Computed values

Within DD-PBE0 on HSE06 geometries, Ge on Al's site next to a vacancy of N in wurtzite AlN [P63mc] (charge +1, spin 1/2, about Cs symmetry, nucleus: N with 4 Al at 1.86 to 1.92 Å, 4.36 Å from the atom with the most spin, mean of 2 alike) is found to have an isotropic ¹⁴N hyperfine coupling a of 8.88 MHz, an axial ¹⁴N hyperfine coupling b (A∥ = a + 2b) of 1.26 MHz, a quadrupole coupling eQVzz/h of ¹⁴N of 0.37 MHz and a net spin on the atom (in its Voronoi cell) of 0.026 electrons. A Mg–Zn defect pair (MgGa–ZnGa) in alpha-GaN (charge -1, spin 1/2, about C1 symmetry, nucleus: N with 2 Ga at 1.92 to 1.93 Å, 1 Zn at 2.06 Å and 1 Mg at 2.10 Å, with the most spin) was studied in PBEsol on HSE06 geometries, where its isotropic ¹⁴N hyperfine coupling a equals 9.91 MHz, its axial ¹⁴N hyperfine coupling b (A∥ = a + 2b) equals 16.4 MHz, its quadrupole coupling eQVzz/h of ¹⁴N equals 1.92 MHz and its net spin on the atom (in its Voronoi cell) equals 0.351 electrons.